Computed values

o-HfO₂ (Pca2₁), Hf-site Cu (CuHf) / r2SCAN with HSE06 band edges (remark: less sure for a partly filled d or f shell; the carriers may be the host's own; a charge may not be stable; the host's gap may be too narrow; this method missed its lab check) / (4+/3+) charge transition level above the VBM: 0.47 eV / (4+/3+) charge transition level below the CBM: 5.61 eV / (3+/+) charge transition level above the VBM: 0.66 eV / (3+/+) charge transition level below the CBM: 5.42 eV